gaseous Cr(C9H14Si)2 (C9H14Si has SMILES C[Si](C)(C)c1ccccc1), of the crystal in space group P212121, Z = 4 (primitive cell) by r2SCAN on an unrelaxed geometry taken from a crystal → energy of the S = 1 state relative to the S = 0 state 126 kJ/mol, energy of the S = 2 state relative to the S = 0 state 351 kJ/mol